TaPt₂S₃Se₃ (#8), ultrathin sheet, N = 2 layers by DFT (r2SCAN) (remark: doubtful) => WF 4.66 eV